| Crystal | Space group | Theory | Remark | net magnetization [μB/atom] |
|---|---|---|---|---|
| BaSrHf₂O₆ | Pmma | r2SCAN+rVV10 | - | 0.00 |
| ordered Mg₀.₅Zn₀.₅S | Pna2₁ | PBE | - | 0.00 |
| CsZnAlSe₃ | C222₁ | r2SCAN | - | 0.00 |
| K₃CrI₃Cl₂ | C2/c | r2SCAN+U+rVV10 | the magnetic order is undecided | 0.44 |
| CsPbLuF₆ | C2/c | PBE | - | 0.00 |
| Rb₅Au₄S₈Cl | Pmmm | r2SCAN | - | 0.00 |
| Cs2BaGe4 | P-4m2 | r2SCAN+rVV10 | - | 0.05 |
| KLu₂AuO₄ | P3̄m1 | r2SCAN | - | 0.00 |
| BiCuSCl₂ | Cmcm | r2SCAN | - | 0.00 |
| CrVO₃ | P1 | r2SCAN+rVV10 | - | 0.00 |
| Y₃O₃BrCl₂ | Pmmn | r2SCAN | - | 0.00 |
| AgBi₂O₂Cl₃ | I4/mmm | r2SCAN+rVV10 | - | 0.00 |